When trigonal CoPt2O6 [P-31m, no. 162] is calculated with r2SCAN+U (remark: may be too low, without LO-TO splitting), the highest phonon frequency is 631 cm-1.
When rhombohedral SrBiO3 [R-3c, no. 167] is calculated with r²SCAN (remark: has imaginary modes; may be too low, without LO-TO splitting), the highest phonon frequency is 494 cm-1.
We ran r²SCAN on orthorhombic Ca2PtO4 [Pbam, no. 55] and found that its highest phonon frequency is 630 cm-1, its highest longitudinal phonon frequency at gamma is 630 cm-1, its mean phonon frequency is 347 cm-1, its Debye temperature of the mean phonon frequency is 666 K, its widest phonon gap is 0 cm-1 and its zero point energy is 64.5 meV/atom.
We ran r2SCAN+U on rhombohedral Co3Sb4O6F6 [R3, no. 146] and found that its highest phonon frequency is 761 cm-1, its highest longitudinal phonon frequency at gamma is 761 cm-1, its mean phonon frequency is 277 cm-1, its Debye temperature of the mean phonon frequency is 531 K, its widest phonon gap is 127 cm-1 and its zero point energy is 51.4 meV/atom.
We ran r2SCAN+rVV10 on Ag2HgSiTe2Se2 [C2] and found that its highest phonon frequency is 424 cm-1, its highest longitudinal phonon frequency at gamma is 424 cm-1, its mean phonon frequency is 130 cm-1, its Debye temperature of the mean phonon frequency is 250 K, its widest phonon gap is 135 cm-1 and its zero point energy is 24.3 meV/atom.
We ran r2SCAN+U on rhombohedral MnFe2Sb2(PO4)6 [R-3, no. 148] and found that its highest phonon frequency is 1287 cm-1, its highest longitudinal phonon frequency at gamma is 1283 cm-1, its mean phonon frequency is 498 cm-1, its Debye temperature of the mean phonon frequency is 955 K, its widest phonon gap is 280 cm-1 and its zero point energy is 92.5 meV/atom.
We ran r²SCAN on monoclinic Na3BiO4 [P2/c, no. 13] and found that its highest phonon frequency is 592 cm-1, its highest longitudinal phonon frequency at gamma is 592 cm-1, its mean phonon frequency is 287 cm-1, its Debye temperature of the mean phonon frequency is 550 K, its widest phonon gap is 0 cm-1 and its zero point energy is 53.3 meV/atom.
We ran r2SCAN+rVV10 on monoclinic BaC2O4·2H2O [P2_1/c, no. 14] and found that its highest phonon frequency is 3491 cm-1, its highest longitudinal phonon frequency at gamma is 3491 cm-1, its mean phonon frequency is 886 cm-1, its Debye temperature of the mean phonon frequency is 1699 K, its widest phonon gap is 1515 cm-1 and its zero point energy is 164.7 meV/atom.
We ran r2SCAN+rVV10 on monoclinic nickel phosphorus triselenide [C2/m, no. 12] and found that its highest phonon frequency is 499 cm-1, its mean phonon frequency is 194 cm-1, its Debye temperature of the mean phonon frequency is 371 K, its widest phonon gap is 135 cm-1, its zero point energy is 36.0 meV/atom and its isochoric specific heat at 298 K is 0.348 J/(g K).
When orthorhombic MgNi2O3(O2) [Cmcm, no. 63] is calculated with r2SCAN+U (remark: has imaginary modes; may be too low, without LO-TO splitting), the highest phonon frequency is 1136 cm-1.
We ran r²SCAN on tetragonal HfCo2Si2 [I4/mmm, no. 139] and found that its highest phonon frequency is 534 cm-1, its mean phonon frequency is 277 cm-1, its Debye temperature of the mean phonon frequency is 531 K, its widest phonon gap is 77 cm-1, its zero point energy is 51.5 meV/atom and its isochoric specific heat at 298 K is 0.299 J/(g K).
When cubic TiMnNiAl [F-43m, no. 216] is calculated with r²SCAN (remark: may be too low, without LO-TO splitting), the highest phonon frequency is 407 cm-1.